## CdCuI3 [#164]
r²SCAN results
electronic contribution to the dielectric constant from r2SCAN: 5.11

## Al knock-out event in GaAs at +2.2% lattice strain
GGA-PBEsol results
energy stored in the Frenkel pair: 3.99 eV

## KRh2Sb2 [I4/mmm], (001) surface
r2SCAN+rVV10 results
surface energy σ: 0.4 J/m^2

## Ge-doped Si(001) in Te ambient (Δμ_Te = −0.51 eV)
LDA results
specific surface energy: 0.801 J/m^2
separation from the nearest phase boundary: 0.57 eV
energy change on segregation: -0.0191 eV

## BaTh4Co4 [Pmmn]
r2SCAN+rVV10 results
heat of formation: -0.1 eV atom⁻¹

## Cs2TeS3 [#62]
HSE06 results
computed minimum direct band gap: 3.34 eV

## KGaH2 [Pnma]
HSE06 results
computed minimum direct band gap: 2.35 eV

## silver containing trace antimony at 520 °C under an applied −1.5 GPa
PBEsol barriers and modes in the five-frequency model results
remark: positive pressure is hydrostatic tension
common logarithm of the diffusion constant of the solute in cm²/sec: -12.64

## antiperovskite InLa3N(100) surface [#221]
GGA-PBE results
surface energy σ: 0.8 J/m^2

## β-potassium silanide
HSE06 results
computed minimum direct band gap: 2.84 eV

## AcCaTeI3 [#11]
r2SCAN+rVV10 results
computed minimum direct band gap: 2.18 eV

## CuLi2I3 [#44]
r2SCAN+rVV10 results
net spin moment: 0.0 Bohr magnetons per atom

## tetragonal yttrium dicarbide(110) surface [#139]
GGA-PBE results
surface energy σ: 0.6 J/m^2

## theta-copper dialuminide(110) surface [#140]
r²SCAN results
surface energy σ: 1.2 J/m^2

## 1T-hafnium ditelluride
r2SCAN+rVV10 results
exfoliation energy per unit area: 19.9 meV/Å²
exfoliation energy excluding the vdW contribution: 4.8 meV/Å²

## ScNaB2O5 [#14]
r²SCAN results
heat of formation: -2.9 eV atom⁻¹

## TlIF6 [R-3]
vdW-DF-cx results
net spin moment: 0.0 Bohr magnetons per atom

## Cs3OCl [#62]
r2SCAN+rVV10 results
heat of formation: -1.7 eV atom⁻¹

## Co4Zn3Ge3 [I4/mmm]
r²SCAN results
heat of formation: 0.0 eV atom⁻¹

## Bi3NaO4Br2 [#38]
r²SCAN results
depth of the in-gap state of the self-trapped hole: 0.55 eV
self-trapping energy for holes: 0.17 eV

## Tm3Ni2In4 [P-62m]
r²SCAN results
V/N: 21 Å³ per atom

## cubic cesium lead fluoride
r²SCAN results
heat of formation: -2.7 eV atom⁻¹

## Hg3Se2F2 [I213]
r2SCAN+rVV10 results
heat of formation: -0.9 eV atom⁻¹

## Al2Cu2SeS3 [#5]
HSE06+D3 results
computed minimum direct band gap: 2.95 eV
crystal density: 3.97 g/cm³
formation energy ΔE_cp relative to the most competing phases: 5 meV/atom